First-principles data

crystal & space group & system & functional & remark & result \\
\hline
Ag₂HgSnS₂Te₂ & Fmm2 & Pb substituting for Ag, substitution level 1/8 & DFT (PBEsol) & - & substitution energy 0.3 eV \\
InGa₃AsPSb₂ & I2₁2₁2₁ & - & LAK & doubtful: it includes the strain energy of another functional's geometry & ΔH_f -0.3 eV atom⁻¹ \\
Hf₃Zr₂SSe₉ & P3m1 & Sb substituting for Se (site 1 of 9), substitution level 1/36 & optPBE-vdW & doubtful: it includes the strain energy of another functional's geometry & substitution energy 2.4 eV \\
CaAu₂GeS₄ & I222 & - & BLYP & - & theoretical band gap E_g 1.3 eV \\